Relaxed structures from a DFT study of the gas-phase protolysis Pt(CH3O)(MeCp)(CH3)2 + CH3OH → Pt(CH3O)2(MeCp)(CH3) + CH4

They can include metastable forms and fragments. Learned potentials proposed many of the starting structures.

A free molecule (9 C, 16 H, 2 O and 1 Pt atoms, singlet), relaxed in ωB97X-D3(BJ):
28
pbc="F F F"
Pt -0.083 0.14 -0.524
C -0.048 -0.921 -2.271
H 1.004 -1.141 -2.489
H -0.626 -1.846 -2.142
H -0.478 -0.316 -3.082
C -1.628 0.043 2.421
H -2.673 -0.203 2.662
H -1.066 -0.899 2.288
H -1.186 0.598 3.26
C -1.54 0.827 1.151
C -0.675 1.906 0.882
H -0.002 2.373 1.599
C -0.787 2.243 -0.523
H -0.242 3.033 -1.038
C -1.78 1.401 -1.098
H -2.121 1.427 -2.132
C -2.203 0.469 -0.089
H -2.964 -0.302 -0.198
C 2.597 0.682 0.273
H 3.674 0.64 0.021
H 2.415 -0.028 1.103
H 2.385 1.706 0.649
O 1.869 0.365 -0.882
C 1.261 -2.462 0.002
H 0.816 -3.112 -0.777
H 1.553 -3.11 0.848
H 2.174 -2.002 -0.414
O 0.355 -1.513 0.497

The reactants' complex (10 C, 20 H, 2 O and 1 Pt atoms, singlet), relaxed in ωB97X-D3(BJ):
33
pbc="F F F"
Pt -0.286 0.366 -0.784
C 0.255 0.556 -2.748
H -0.404 -0.03 -3.404
H 0.198 1.619 -3.03
H 1.291 0.207 -2.857
C 0.02 -1.631 -1.114
H -0.739 -2.042 -1.794
H 1.024 -1.772 -1.535
H -0.036 -2.131 -0.135
C -2.282 -1.223 1.394
H -1.432 -1.51 2.03
H -2.453 -2.018 0.654
H -3.183 -1.143 2.022
C -1.999 0.085 0.722
C -1.187 1.123 1.224
H -0.622 1.075 2.155
C -1.192 2.225 0.283
H -0.672 3.173 0.406
C -1.998 1.852 -0.811
H -2.193 2.45 -1.701
C -2.447 0.496 -0.597
H -3.138 -0.056 -1.233
C 2.307 1.598 -0.383
H 2.209 2.09 -1.369
H 3.385 1.461 -0.183
H 1.907 2.292 0.384
O 1.684 0.34 -0.352
C 2.133 -1.851 2.303
H 3.186 -1.517 2.384
H 1.861 -2.344 3.25
H 2.077 -2.606 1.496
O 1.245 -0.775 2.091
H 1.483 -0.358 1.23
